First-principles data

* η-Ti3N2: PET-OMat-S (machine-learned potential) G_VRH 88.71 GPa, E_VRH 230.3 GPa, elastic tensor component C11 365.5 GPa, elastic tensor component C12 87.01 GPa, elastic tensor component C13 116.0 GPa, elastic tensor component C33 339.1 GPa